{"formula": "CuSn2Sb3", "sg": "Cm", "xc": "DFT (PBEsol)", "energy of formation [eV/atom]": 0.1}